DFT results

Formula & Symmetry & Method & Remark & Energy of mixing ΔE_mix (reference states: CsTlF₃ and CsInF₃, both in space group Fm3̄m) [meV atom⁻¹] \\
\hline
Cs2 F6 In1 Tl1 & Fm3̄m & PBE & doubtful: it includes the strain energy of another functional's geometry & -156.8 \\